DFT results

Sr₂MgNpS₅ (space group Cmc2₁, no. 36) was studied in r2SCAN shifted to the HSE06 gap, where its calculated absorption onset energy minus bandgap equals 0.13 eV, its energy at which direct absorption first reaches 10 per micrometre equals 3.34 eV, its α_dir(589 nm) equals 0.00 per μm and its ideal PCE at 0.5 μm absorber thickness (direct transitions only) equals 8.9 %.
Sm₄Fe₃B₆ (space group C2/m, no. 12) was studied in r²SCAN, where its Sm 5d orbital occupancy per atom equals 2.3, its DOS-weighted average of E − E_F over occupied Sm 5d states equals -2.28 eV, its Fe 3d orbital occupancy per atom equals 6.7, its DOS-weighted average of E − E_F over occupied Fe 3d states equals -2.35 eV, its B 2p orbital occupancy per atom equals 2.5 and its DOS-weighted average of E − E_F over occupied B 2p states equals -4.44 eV.